Within DFT-r2SCAN, Pb3CdS2Se2 (space group #166) is found to have a directional harmonic mean hole mass ⟨1/mh*⟩⁻¹ of 0.336 mₑ.